Relaxed structures from a DFT study of BuSH adsorbed on bare monoclinic ZrO2(-111)

They can include metastable forms and reference structures, such as a clean host or a free molecule. Learned potentials proposed many of the starting structures, and made any amorphous part.

A slab (C4H10O72SZr36), relaxed in r2SCAN+rVV10 with the first 36 atoms held:
123
Lattice="11.9703 0 0 -4.9808 11.1149 0 0 0 30" pbc="T T F"
O 8.003 3.232 5
O 2.352 6.937 5
O -3.298 10.642 5
O 10.682 0.442 5.446
O 5.032 4.147 5.446
O -0.619 7.852 5.446
O 4.436 0.532 5.537
O -1.214 4.237 5.537
O 5.106 7.942 5.537
O 8.232 0.659 5.926
Zr 9.528 2.347 5.899
O 2.582 4.364 5.926
Zr 3.877 6.052 5.899
O -3.069 8.069 5.926
Zr -1.773 9.757 5.899
O 1.8 2.027 6.142
O 8.12 5.732 6.142
O 2.47 9.437 6.142
Zr 3.832 2.599 6.155
Zr -1.819 6.304 6.155
Zr 4.501 10.009 6.155
Zr 6.307 0.128 6.431
Zr 0.589 0.353 6.428
Zr 0.657 3.833 6.431
Zr 6.909 4.058 6.428
Zr 6.976 7.538 6.431
Zr 1.258 7.763 6.428
O 5.876 2.143 6.948
O 0.226 5.848 6.948
O 6.546 9.553 6.948
O -0.562 2.257 7.149
O 5.758 5.962 7.149
O 0.108 9.667 7.149
O 8.593 3.098 7.498
O 2.943 6.803 7.498
O -2.708 10.508 7.498
O 3.773 2.966 8.14
O -1.874 6.661 8.139
O 4.449 10.373 8.136
O 6.691 0.215 8.51
O 1.049 3.921 8.514
O 7.365 7.626 8.509
O 0.243 0.305 8.74
O 6.562 4.012 8.737
O 0.909 7.71 8.739
Zr -0.104 5.769 9.049
Zr 6.212 9.478 9.049
Zr 5.528 2.078 9.063
O 4.245 0.469 9.191
O -1.4 4.179 9.193
O 4.915 7.887 9.183
Zr -0.272 2.296 9.289
Zr 6.04 5.998 9.287
Zr 0.392 9.704 9.283
Zr 8.62 3.609 9.513
Zr 2.967 7.317 9.513
Zr -2.684 11.02 9.518
O 9.746 1.722 9.611
O 4.095 5.435 9.622
O -1.561 9.13 9.607
Zr 8.449 0.128 9.748
Zr 2.818 3.823 9.783
Zr -2.849 7.539 9.754
O 1.779 1.895 10.081
O 8.095 5.598 10.073
O 2.446 9.307 10.061
O 7.305 1.979 10.283
O 1.65 5.68 10.304
O -4.007 9.386 10.298
O 4.552 2.923 10.679
O -1.09 6.639 10.672
O 5.23 10.34 10.672
O -0.243 2.827 11.307
O 6.083 6.567 11.299
O 0.419 10.227 11.302
O 3.248 7.375 11.649
O 8.92 3.651 11.653
O -2.4 11.046 11.651
O 8.111 0.057 11.851
O 2.478 3.765 11.9
O -3.188 7.465 11.86
Zr 7.755 5.544 12.345
Zr 1.435 1.845 12.378
Zr 7.679 2.071 12.353
Zr 2.023 5.791 12.377
Zr 2.1 9.264 12.366
Zr -3.62 9.477 12.376
O 6.534 3.885 12.521
O 0.216 0.173 12.638
O 0.881 7.591 12.647
Zr 5.179 10.722 12.65
Zr 4.503 3.304 12.739
Zr -1.148 7.009 12.653
O 5.769 1.543 12.899
Zr -1.185 3.558 12.906
O 0.103 5.255 12.911
Zr 5.115 7.278 12.888
O 6.437 8.952 12.932
Zr -0.525 10.967 12.897
O 9.558 1.664 13.26
O 3.879 5.445 13.279
O -1.75 9.078 13.274
O 3.302 1.714 13.363
O -2.358 5.46 13.365
O 3.973 9.176 13.362
O 0.331 2.659 13.807
O 6.612 6.309 13.814
O 1.001 10.077 13.802
H 7.331 2.819 14.898
H 5.859 4.958 14.928
H 7.984 0.449 15.354
S 5.22 3.845 15.411
H 5.619 1.023 15.584
C 6.704 2.865 15.799
C 6.34 1.47 16.275
H 1.505 9.812 16.285
C 7.562 0.562 16.36
H 7.279 3.405 16.553
C 2.244 10.303 16.92
H 8.336 1.044 16.969
H 3.129 9.666 16.959
H 5.849 1.539 17.251
H 1.841 10.38 17.933

A slab (C4H10O72SZr36), relaxed in r2SCAN+rVV10 with the first 36 atoms held:
123
Lattice="11.9703 0 0 -4.9808 11.1149 0 0 0 30" pbc="T T F"
O 8.003 3.232 5
O 2.352 6.937 5
O -3.298 10.642 5
O 10.682 0.442 5.446
O 5.032 4.147 5.446
O -0.619 7.852 5.446
O 4.436 0.532 5.537
O -1.214 4.237 5.537
O 5.106 7.942 5.537
O 8.232 0.659 5.926
Zr 9.528 2.347 5.899
O 2.582 4.364 5.926
Zr 3.877 6.052 5.899
O -3.069 8.069 5.926
Zr -1.773 9.757 5.899
O 1.8 2.027 6.142
O 8.12 5.732 6.142
O 2.47 9.437 6.142
Zr 3.832 2.599 6.155
Zr -1.819 6.304 6.155
Zr 4.501 10.009 6.155
Zr 6.307 0.128 6.431
Zr 0.589 0.353 6.428
Zr 0.657 3.833 6.431
Zr 6.909 4.058 6.428
Zr 6.976 7.538 6.431
Zr 1.258 7.763 6.428
O 5.876 2.143 6.948
O 0.226 5.848 6.948
O 6.546 9.553 6.948
O -0.562 2.257 7.149
O 5.758 5.962 7.149
O 0.108 9.667 7.149
O 8.593 3.098 7.498
O 2.943 6.803 7.498
O -2.708 10.508 7.498
O 3.78 2.964 8.135
O -1.877 6.67 8.141
O 4.446 10.366 8.139
O 6.695 0.216 8.508
O 1.04 3.921 8.51
O 7.37 7.626 8.514
O 0.24 0.3 8.74
O 6.564 4.011 8.739
O 0.912 7.718 8.736
Zr 5.543 2.068 9.048
Zr 6.217 9.475 9.049
Zr -0.122 5.784 9.063
O 4.246 0.477 9.183
O -1.404 4.176 9.195
O 4.921 7.884 9.193
Zr -0.277 2.295 9.285
Zr 6.048 6.002 9.29
Zr 0.388 9.703 9.285
Zr 8.617 3.611 9.518
Zr 2.971 7.314 9.512
Zr -2.684 11.023 9.513
O 9.739 1.721 9.606
O 4.097 5.428 9.612
O -1.557 9.14 9.618
Zr 2.798 3.833 9.747
Zr 8.452 0.131 9.752
Zr -2.832 7.529 9.784
O 1.776 1.898 10.06
O 8.098 5.6 10.083
O 2.445 9.303 10.072
O 7.294 1.978 10.295
O 1.656 5.686 10.283
O -4.001 9.384 10.305
O 4.56 2.931 10.67
O -1.095 6.635 10.682
O 5.231 10.346 10.671
O -0.253 2.811 11.306
O 6.077 6.534 11.311
O 0.431 10.266 11.297
O -2.402 11.076 11.648
O 8.901 3.637 11.652
O 3.272 7.357 11.653
O 2.46 3.762 11.848
O 8.113 0.058 11.855
O -3.172 7.469 11.901
Zr 2.105 9.25 12.338
Zr 1.429 1.855 12.37
Zr 7.681 2.068 12.374
Zr 7.756 5.548 12.378
Zr 2.031 5.778 12.351
Zr -3.626 9.495 12.379
O 0.892 7.587 12.542
O 0.213 0.181 12.648
Zr 4.508 3.309 12.646
O 6.535 3.877 12.639
Zr -1.147 7.006 12.741
Zr 5.173 10.719 12.65
O 5.768 1.541 12.925
Zr -1.19 3.558 12.904
O 0.115 5.247 12.888
Zr 5.139 7.266 12.912
O 6.424 8.961 12.92
Zr -0.535 10.982 12.886
O 9.551 1.665 13.275
O 3.903 5.365 13.26
O -1.769 9.149 13.279
O 3.308 1.762 13.356
O -2.35 5.42 13.365
O 3.961 9.175 13.359
O 0.338 2.673 13.806
O 6.651 6.359 13.811
O 0.966 10.019 13.809
H 0.191 8.647 14.887
H 1.295 5.926 15.041
H 2.429 8.194 15.281
S -0.438 7.557 15.429
H 3.726 6.047 15.665
H 4.85 8.339 15.736
C 1.076 6.626 15.855
C 2.253 7.542 16.145
C 3.531 6.772 16.464
C 4.73 7.702 16.62
H 0.824 6.013 16.723
H 5.657 7.146 16.758
H 1.998 8.213 16.972
H 3.391 6.187 17.379
H 4.599 8.375 17.471

A slab (C4H10O72SZr36), relaxed in r2SCAN+rVV10 with the first 36 atoms held:
123
Lattice="11.9703 0 0 -4.9808 11.1149 0 0 0 30" pbc="T T F"
O 8.003 3.232 5
O 2.352 6.937 5
O -3.298 10.642 5
O 10.682 0.442 5.446
O 5.032 4.147 5.446
O -0.619 7.852 5.446
O 4.436 0.532 5.537
O -1.214 4.237 5.537
O 5.106 7.942 5.537
O 8.232 0.659 5.926
Zr 9.528 2.347 5.899
O 2.582 4.364 5.926
Zr 3.877 6.052 5.899
O -3.069 8.069 5.926
Zr -1.773 9.757 5.899
O 1.8 2.027 6.142
O 8.12 5.732 6.142
O 2.47 9.437 6.142
Zr 3.832 2.599 6.155
Zr -1.819 6.304 6.155
Zr 4.501 10.009 6.155
Zr 6.307 0.128 6.431
Zr 0.589 0.353 6.428
Zr 0.657 3.833 6.431
Zr 6.909 4.058 6.428
Zr 6.976 7.538 6.431
Zr 1.258 7.763 6.428
O 5.876 2.143 6.948
O 0.226 5.848 6.948
O 6.546 9.553 6.948
O -0.562 2.257 7.149
O 5.758 5.962 7.149
O 0.108 9.667 7.149
O 8.593 3.098 7.498
O 2.943 6.803 7.498
O -2.708 10.508 7.498
O 3.773 2.966 8.141
O -1.874 6.662 8.139
O 4.449 10.374 8.137
O 6.692 0.216 8.51
O 1.05 3.92 8.513
O 7.364 7.626 8.509
O 0.243 0.305 8.74
O 6.562 4.012 8.737
O 0.909 7.71 8.739
Zr -0.104 5.769 9.049
Zr 6.212 9.478 9.049
Zr 5.529 2.077 9.063
O 4.245 0.47 9.191
O -1.4 4.179 9.191
O 4.915 7.887 9.184
Zr -0.272 2.296 9.289
Zr 6.04 5.998 9.286
Zr 0.392 9.705 9.283
Zr 8.62 3.61 9.512
Zr 2.966 7.317 9.512
Zr -2.684 11.02 9.519
O 9.746 1.723 9.612
O 4.095 5.434 9.62
O -1.56 9.13 9.608
Zr 8.45 0.129 9.749
Zr 2.819 3.822 9.784
Zr -2.849 7.538 9.754
O 1.78 1.894 10.082
O 8.095 5.599 10.072
O 2.445 9.308 10.061
O 7.304 1.979 10.285
O 1.65 5.679 10.303
O -4.007 9.386 10.298
O 4.555 2.923 10.682
O -1.091 6.638 10.672
O 5.23 10.341 10.674
O -0.241 2.83 11.306
O 6.082 6.563 11.299
O 0.419 10.23 11.303
O 3.247 7.373 11.646
O 8.918 3.655 11.65
O -2.399 11.045 11.652
O 8.112 0.058 11.854
O 2.48 3.764 11.901
O -3.188 7.465 11.86
Zr 7.755 5.545 12.347
Zr 1.434 1.845 12.379
Zr 7.679 2.072 12.354
Zr 2.023 5.79 12.376
Zr 2.1 9.261 12.363
Zr -3.62 9.477 12.377
O 6.538 3.882 12.539
O 0.216 0.173 12.64
O 0.88 7.591 12.642
Zr 4.503 3.301 12.744
Zr -1.148 7.009 12.653
Zr 5.179 10.721 12.652
O 5.771 1.542 12.912
Zr -1.186 3.56 12.904
O 0.104 5.256 12.913
Zr 5.115 7.276 12.887
O 6.437 8.953 12.931
Zr -0.523 10.965 12.901
O 9.558 1.674 13.255
O 3.88 5.449 13.277
O -1.749 9.077 13.275
O 3.301 1.712 13.363
O -2.358 5.461 13.365
O 3.974 9.17 13.354
O 0.33 2.66 13.806
O 6.614 6.312 13.814
O 1.003 10.073 13.805
H 5.863 4.948 14.927
H 7.24 2.723 15.125
H 2.841 10.885 15.291
S 5.15 3.884 15.412
H 5.602 0.957 15.637
H 8.838 1.117 15.846
C 6.546 2.851 15.963
C 8.244 0.26 16.173
C 6.037 1.513 16.474
H 7.074 3.398 16.747
H 3.946 10.669 16.652
C 7.127 0.665 17.127
H 5.234 1.695 17.194
H 1.673 10.879 17.527
H 7.539 1.206 17.986

A slab (C4H10O72SZr36), relaxed in r2SCAN+rVV10 with the first 36 atoms held:
123
Lattice="11.9703 0 0 -4.9808 11.1149 0 0 0 30" pbc="T T F"
O 8.003 3.232 5
O 2.352 6.937 5
O -3.298 10.642 5
O 10.682 0.442 5.446
O 5.032 4.147 5.446
O -0.619 7.852 5.446
O 4.436 0.532 5.537
O -1.214 4.237 5.537
O 5.106 7.942 5.537
O 8.232 0.659 5.926
Zr 9.528 2.347 5.899
O 2.582 4.364 5.926
Zr 3.877 6.052 5.899
O -3.069 8.069 5.926
Zr -1.773 9.757 5.899
O 1.8 2.027 6.142
O 8.12 5.732 6.142
O 2.47 9.437 6.142
Zr 3.832 2.599 6.155
Zr -1.819 6.304 6.155
Zr 4.501 10.009 6.155
Zr 6.307 0.128 6.431
Zr 0.589 0.353 6.428
Zr 0.657 3.833 6.431
Zr 6.909 4.058 6.428
Zr 6.976 7.538 6.431
Zr 1.258 7.763 6.428
O 5.876 2.143 6.948
O 0.226 5.848 6.948
O 6.546 9.553 6.948
O -0.562 2.257 7.149
O 5.758 5.962 7.149
O 0.108 9.667 7.149
O 8.593 3.098 7.498
O 2.943 6.803 7.498
O -2.708 10.508 7.498
O 3.777 2.957 8.139
O -1.871 6.668 8.136
O 4.444 10.377 8.139
O 6.699 0.216 8.514
O 1.046 3.921 8.509
O 7.361 7.626 8.51
O 0.243 0.307 8.738
O 6.56 4.006 8.739
O 0.913 7.715 8.74
Zr 5.547 2.065 9.049
Zr -0.108 5.773 9.048
Zr 6.199 9.487 9.062
O 4.25 0.475 9.193
O -1.404 4.182 9.182
O 4.915 7.879 9.189
Zr -0.279 2.293 9.287
Zr 6.042 6 9.284
Zr 0.396 9.706 9.289
Zr 8.617 3.614 9.513
Zr 2.967 7.315 9.518
Zr -2.681 11.019 9.514
O 9.746 1.729 9.624
O 4.09 5.426 9.609
O -1.555 9.133 9.611
Zr -2.852 7.538 9.748
Zr 8.469 0.118 9.78
Zr 2.801 3.833 9.754
O 1.777 1.893 10.073
O 8.095 5.604 10.061
O 2.448 9.305 10.08
O 7.301 1.977 10.302
O 1.643 5.681 10.297
O -3.996 9.39 10.287
O 4.561 2.935 10.672
O -1.09 6.635 10.672
O 5.22 10.327 10.677
O -0.232 2.866 11.299
O 6.072 6.527 11.305
O 0.425 10.238 11.306
O 8.899 3.672 11.647
O 3.251 7.341 11.649
O -2.378 11.06 11.658
O 8.129 0.061 11.897
O 2.465 3.762 11.861
O -3.19 7.468 11.85
Zr 1.435 1.842 12.349
Zr 7.676 2.089 12.373
Zr 7.752 5.562 12.371
Zr 2.032 5.774 12.375
Zr 2.107 9.254 12.372
Zr -3.621 9.482 12.357
O 0.212 0.182 12.519
O 6.533 3.889 12.649
Zr -1.14 7.017 12.649
O 0.886 7.585 12.637
Zr 4.503 3.307 12.652
Zr 5.17 10.717 12.733
O 5.756 1.551 12.909
Zr -1.2 3.573 12.889
O 0.121 5.249 12.936
Zr 5.129 7.262 12.903
O 6.444 8.96 12.923
Zr -0.512 10.974 12.905
O 9.535 1.742 13.269
O 3.903 5.376 13.276
O -1.746 9.068 13.266
O 3.296 1.761 13.365
O -2.342 5.47 13.359
O 3.972 9.122 13.357
O 0.296 2.604 13.815
O 6.658 6.38 13.808
O 1.007 10.071 13.802
H -0.465 1.143 14.98
H -3.288 10.892 14.978
S 10.689 0.142 15.42
H 6.912 9.182 15.444
H -0.754 10.357 15.646
C 6.98 10.094 16.042
C -3.585 10.67 16.014
H -2.588 8.766 16.123
H 1.412 0.521 16.529
C -2.574 9.724 16.653
C -1.163 10.291 16.657
H 3.845 0.173 17.104
H 6.695 9.847 17.066
H -0.476 9.652 17.214
H -2.893 9.517 17.68

A slab (C4H10O72SZr36), relaxed in r2SCAN+rVV10 with the first 36 atoms held:
123
Lattice="11.9703 0 0 -4.9808 11.1149 0 0 0 30" pbc="T T F"
O 8.003 3.232 5
O 2.352 6.937 5
O -3.298 10.642 5
O 10.682 0.442 5.446
O 5.032 4.147 5.446
O -0.619 7.852 5.446
O 4.436 0.532 5.537
O -1.214 4.237 5.537
O 5.106 7.942 5.537
O 8.232 0.659 5.926
Zr 9.528 2.347 5.899
O 2.582 4.364 5.926
Zr 3.877 6.052 5.899
O -3.069 8.069 5.926
Zr -1.773 9.757 5.899
O 1.8 2.027 6.142
O 8.12 5.732 6.142
O 2.47 9.437 6.142
Zr 3.832 2.599 6.155
Zr -1.819 6.304 6.155
Zr 4.501 10.009 6.155
Zr 6.307 0.128 6.431
Zr 0.589 0.353 6.428
Zr 0.657 3.833 6.431
Zr 6.909 4.058 6.428
Zr 6.976 7.538 6.431
Zr 1.258 7.763 6.428
O 5.876 2.143 6.948
O 0.226 5.848 6.948
O 6.546 9.553 6.948
O -0.562 2.257 7.149
O 5.758 5.962 7.149
O 0.108 9.667 7.149
O 8.593 3.098 7.498
O 2.943 6.803 7.498
O -2.708 10.508 7.498
O 3.772 2.951 8.14
O -1.877 6.668 8.142
O 4.446 10.385 8.125
O 6.691 0.22 8.508
O 1.047 3.913 8.515
O 7.366 7.616 8.509
O 0.243 0.314 8.736
O 6.567 4.013 8.731
O 0.913 7.715 8.74
Zr 5.537 2.066 9.049
Zr -0.114 5.781 9.047
Zr 6.226 9.476 9.055
O 4.25 0.472 9.213
O -1.399 4.177 9.194
O 4.923 7.879 9.187
Zr -0.278 2.293 9.303
Zr 6.046 6 9.285
Zr 0.395 9.708 9.297
Zr 8.615 3.62 9.504
Zr 2.971 7.319 9.514
Zr -2.692 10.983 9.513
O 9.752 1.732 9.634
O 4.086 5.428 9.594
O -1.548 9.129 9.603
Zr 8.449 0.128 9.741
Zr 2.805 3.846 9.753
Zr -2.863 7.557 9.783
O 1.794 1.873 10.095
O 8.103 5.605 10.082
O 2.45 9.309 10.067
O 7.302 1.992 10.297
O 1.647 5.685 10.297
O -3.993 9.393 10.277
O 5.171 10.311 10.623
O 4.583 2.964 10.663
O -1.089 6.641 10.674
O -0.195 2.885 11.328
O 6.055 6.49 11.305
O 0.439 10.233 11.319
O 8.939 3.657 11.643
O 3.266 7.343 11.648
O -2.362 11.046 11.667
O 8.138 0.069 11.864
O 2.463 3.745 11.853
O -3.188 7.495 11.89
O 0.139 0.252 12.302
Zr 1.541 1.757 12.283
Zr 7.696 2.071 12.375
Zr 7.747 5.59 12.38
Zr 2.042 5.757 12.376
Zr 2.12 9.248 12.373
Zr -3.588 9.515 12.51
Zr 4.546 3.336 12.641
Zr -1.113 7.016 12.649
Zr 5.188 10.713 12.595
O 6.579 3.89 12.655
O 0.918 7.559 12.651
O 6.4 8.966 12.749
Zr -1.256 3.595 12.834
O 5.804 1.55 12.924
O 0.137 5.199 12.943
Zr 5.129 7.296 12.889
Zr -0.492 10.954 12.939
O -1.597 9.007 13.21
O 9.59 1.723 13.274
O 3.369 1.788 13.291
O -2.332 5.447 13.344
O 3.91 5.363 13.268
O 3.983 9.158 13.359
O 6.663 6.421 13.802
O 1.056 10.073 13.812
O 0.351 2.627 13.904
H 0.272 1.917 14.563
S -3.717 10.817 14.767
H 4.3 0.045 15.405
H 5.083 2.35 15.558
H 2.603 1.932 15.719
H -2.217 9.303 15.879
C -2.556 10.317 16.093
C 3.62 0.13 16.268
C 3.287 1.596 16.5
C 4.531 2.474 16.497
H 4.283 3.53 16.611
H -3.143 10.289 17.014
H -0.754 10.863 17.098
H 5.22 2.204 17.302
H 2.756 1.696 17.453
